First-principles data

Q: What does r²SCAN+U give for a randomly substituted solid solution of Y2MoMnO7 in Fd-3m?
A: The ⟨dNN(Mo–O)⟩ is 1.98 Å and the ⟨dNN(Mn–O)⟩ is 2.02 Å.

Q: What does r²SCAN+rVV10 give for a randomly substituted solid solution of Cu2ZnGeTe3.75S0.25 in I-4?
A: The ⟨dNN(Cu–Te)⟩ is 2.55 Å, the ⟨dNN(Cu–S)⟩ is 2.29 Å, the ⟨dNN(Zn–Te)⟩ is 2.62 Å, the ⟨dNN(Zn–S)⟩ is 2.36 Å, the ⟨dNN(Ge–Te)⟩ is 2.63 Å and the ⟨dNN(Ge–S)⟩ is 2.34 Å.

Q: What does r²SCAN+U give for a randomly substituted solid solution of (FexGa1−x)2O3 (x = 0.125) in R-3c?
A: The ⟨dNN(Fe–O)⟩ is 2.03 Å and the ⟨dNN(Ga–O)⟩ is 2.00 Å.

Task: estimate the r2SCAN meta-GGA result for a random alloy of Mg0.75Ni0.25S in Fm-3m.
Answer: ⟨dNN(Mg–S)⟩ 2.58 Å and ⟨dNN(Ni–S)⟩ 2.50 Å

Q: What does r2SCAN meta-GGA give for a randomly substituted solid solution of ZnGe(As1−xPx)2 (x = 0.107) in I-42d?
A: The ⟨dNN(Zn–As)⟩ is 2.45 Å, the ⟨dNN(Zn–P)⟩ is 2.37 Å, the ⟨dNN(Ge–As)⟩ is 2.44 Å and the ⟨dNN(Ge–P)⟩ is 2.36 Å.

Task: estimate the r2SCAN meta-GGA result for a randomly substituted solid solution of SrWxCr1−xO4 (x = 0.25) in I41/a.
Answer: ⟨dNN(W–O)⟩ 1.78 Å and ⟨dNN(Cr–O)⟩ 1.64 Å

Task: estimate the r2SCAN meta-GGA result for a randomly substituted solid solution of Y1.5In4.5WO12 in R-3.
Answer: ⟨dNN(Y–O)⟩ 2.28 Å and ⟨dNN(In–O)⟩ 2.21 Å

Q: What does r²SCAN+rVV10 give for a random alloy of Ba0.312Sr2.688GeO in Pnma?
A: The ⟨dNN(Ba–O)⟩ is 2.67 Å and the ⟨dNN(Sr–O)⟩ is 2.55 Å.

Task: estimate the r2SCAN meta-GGA result for a random alloy of La0.25Y0.75VO4 in I41/amd.
Answer: ⟨dNN(La–O)⟩ 2.48 Å and ⟨dNN(Y–O)⟩ 2.38 Å

Task: estimate the r²SCAN+U result for a randomly substituted solid solution of VxPd1−xF3 (x = 0.25) in C2/c.
Answer: ⟨dNN(V–F)⟩ 1.88 Å and ⟨dNN(Pd–F)⟩ 2.06 Å

Task: estimate the r2SCAN meta-GGA result for a randomly substituted solid solution of CaxCr1−xO (x = 0.75) in Fm-3m.
Answer: ⟨dNN(Ca–O)⟩ 2.38 Å and ⟨dNN(Cr–O)⟩ 2.29 Å

Task: estimate the r²SCAN+rVV10 result for a random alloy of Cd0.9Zn0.1SnAs2 in I-42d.
Answer: ⟨dNN(Cd–As)⟩ 2.64 Å and ⟨dNN(Zn–As)⟩ 2.49 Å

Q: What does r²SCAN+U give for a random alloy of CaV0.75Mo0.25O3 in Pnma?
A: The ⟨dNN(V–O)⟩ is 1.95 Å and the ⟨dNN(Mo–O)⟩ is 1.98 Å.

Task: estimate the r2SCAN meta-GGA result for a randomly substituted solid solution of YxBi1−xVO4 (x = 0.375) in I41/amd.
Answer: ⟨dNN(Y–O)⟩ 2.38 Å and ⟨dNN(Bi–O)⟩ 2.44 Å

Task: estimate the r2SCAN meta-GGA result for a randomly substituted solid solution of Sr4Hf0.286Ti2.714O10 in I4/mmm.
Answer: ⟨dNN(Hf–O)⟩ 2.04 Å and ⟨dNN(Ti–O)⟩ 1.96 Å

Task: estimate the r2SCAN meta-GGA result for a randomly substituted solid solution of (ZnxMg1−x)2PN3 (x = 0.9) in Cmc21.
Answer: ⟨dNN(Zn–N)⟩ 2.04 Å and ⟨dNN(Mg–N)⟩ 2.06 Å

Task: estimate the r²SCAN+rVV10 result for a randomly substituted solid solution of InxAl1−xAs (x = 0.622) in F-43m.
Answer: ⟨dNN(In–As)⟩ 2.62 Å and ⟨dNN(Al–As)⟩ 2.47 Å

Q: What does r2SCAN meta-GGA give for a randomly substituted solid solution of (GdxY1−x)2Ti2O7 (x = 0.25) in Fd-3m?
A: The ⟨dNN(Gd–O)⟩ is 2.43 Å and the ⟨dNN(Y–O)⟩ is 2.41 Å.

Q: What does r2SCAN meta-GGA give for a randomly substituted solid solution of LaxY1−xIr3B2 (x = 0.733) in P6/mmm?
A: The ⟨dNN(Y–B)⟩ is 3.19 Å.

Q: What does r2SCAN meta-GGA give for a randomly substituted solid solution of Ti1−xZrx (x = 0.25) in P63/mmc?
A: The ⟨dNN(Ti–Ti)⟩ is 2.96 Å, the ⟨dNN(Ti–Zr)⟩ is 3.02 Å and the ⟨dNN(Zr–Zr)⟩ is 3.11 Å.

Task: estimate the r²SCAN+rVV10 result for a randomly substituted solid solution of CdxZn1−xSnAs2 (x = 0.75) in I-42d.
Answer: ⟨dNN(Cd–As)⟩ 2.63 Å and ⟨dNN(Zn–As)⟩ 2.48 Å

Task: estimate the r2SCAN meta-GGA result for a random alloy of Sc0.246Y0.754N in Fm-3m.
Answer: ⟨dNN(Sc–N)⟩ 2.35 Å and ⟨dNN(Y–N)⟩ 2.42 Å

Q: What does r2SCAN meta-GGA give for a randomly substituted solid solution of CuGaxRh1−xO2 (x = 0.733) in R-3m?
A: The ⟨dNN(Ga–O)⟩ is 1.99 Å and the ⟨dNN(Rh–O)⟩ is 2.04 Å.

Task: estimate the r²SCAN+rVV10 result for a randomly substituted solid solution of InSb1−xNx (x = 0.022) in F-43m.
Answer: ⟨dNN(In–Sb)⟩ 2.82 Å and ⟨dNN(In–N)⟩ 2.25 Å

Task: estimate the r2SCAN meta-GGA result for a random alloy of Ta0.5Cr0.5Si2 in P6222.
Answer: ⟨dNN(Ta–Si)⟩ 2.64 Å and ⟨dNN(Cr–Si)⟩ 2.58 Å

Task: estimate the r2SCAN meta-GGA result for a randomly substituted solid solution of Cu3Sb0.875As0.125S4 in I-42m (remark: The semilocal gap was 0.15 eV narrower at other k-points than at the end members' valleys, so the gap is too wide by about that).
Answer: ⟨dNN(Sb–S)⟩ 2.44 Å and ⟨dNN(As–S)⟩ 2.29 Å

Q: What does r2SCAN meta-GGA give for a randomly substituted solid solution of InxB1−xN (x = 0.933) in P63mc?
A: The ⟨dNN(In–N)⟩ is 2.16 Å and the ⟨dNN(B–N)⟩ is 1.80 Å.

Task: estimate the r2SCAN meta-GGA result for a randomly substituted solid solution of (ScxGd1−x)2O3 (x = 0.75) in Ia-3.
Answer: ⟨dNN(Sc–O)⟩ 2.14 Å and ⟨dNN(Gd–O)⟩ 2.28 Å

Q: What does r2SCAN meta-GGA give for a randomly substituted solid solution of LaCuxGa1−xO3 (x = 0.875) in R-3c?
A: The ⟨dNN(Cu–O)⟩ is 1.95 Å and the ⟨dNN(Ga–O)⟩ is 1.96 Å.

Q: What does r2SCAN meta-GGA give for a random alloy of Ti3Si0.714Ge0.286C2 in P63/mmc?
A: The ⟨dNN(Ti–Si)⟩ is 2.71 Å, the ⟨dNN(Ti–Ge)⟩ is 2.72 Å, the ⟨dNN(Si–Si)⟩ is 3.05 Å, the ⟨dNN(Si–Ge)⟩ is 3.10 Å and the ⟨dNN(Ge–Ge)⟩ is 3.09 Å.

Task: estimate the r²SCAN+rVV10 result for a randomly substituted solid solution of Ge(Se1−xSx)2 (x = 0.625) in Fdd2.
Answer: ⟨dNN(Ge–Se)⟩ 2.36 Å and ⟨dNN(Ge–S)⟩ 2.23 Å

Q: What does r²SCAN+U give for a random alloy of LaTi0.25Y0.75O3 in Pnma?
A: The ⟨dNN(Ti–O)⟩ is 2.10 Å and the ⟨dNN(Y–O)⟩ is 2.25 Å.